4H-carborundum, B in an interstitial position, 4H, q = +1 / HSE06 (partly with r2SCAN force constants) + T-matrix (remark: not checked against measurements; the defect's scattering is probably a little low; a charged defect's resonance can depend on the cell's size; from a small supercell, whose images affect the defect strongly) / lowest resonant phonon-scattering frequency (sharp or broad, from the scattering phase shifts): 7.1 THz